Calculated properties

Compound  Symmetry  System  Functional  Remark  Formation energy [eV/atom]  experimental value
Ba$_2$CaB$_2$Se$_6$  C2/m  -  DFT (PBEsol)  -  -1.14  -
diarsenic tritelluride  C2/m  -  r2SCAN+D3(BJ)  doubtful: a label or description may not fit the structure that was computed  0.01  As2Te3 (monoclinic, C2/m): formation enthalpy = -37.7 kJ/mol (298.15 K)
CuAl$_2$PTe$_2$  I-4m2  -  HSE06 hybrid DFT  -  -0.54  -
LiNa$_2$VSe$_4$  I-42m  -  r2SCAN meta-GGA  -  -1.03  -
Zr$_2$TaNbGe$_2$  Immm  -  PET-OMAD-S (machine-learned potential)  -  -0.73  -
Mg$_2$Co$_2$CuO$_5$  Amm2  -  DFT (PBEsol)  doubtful: it relaxed to a cell whose proportions differ from the given one's by over 8%  -1.34  -
Nb2Cr3Fe  R-3m  -  DFT (PBEsol)  -  -0.06  -
Ti$_2$Si$_2$MoC$_5$  P3m1  P3m1 ordering, 12% unlike pairs  vdW-DF3-opt1  doubtful: it includes the strain energy of another functional's geometry  0.00  -